Formula	Symmetry	Case	Functional	Remark	Lowest optical phonon at the zone centre (negative if imaginary) [cm⁻¹]
TaV$_{2}$MoSe$_{6}$	R3	under 5 GPa	r2SCAN meta-GGA	doubtful	73.54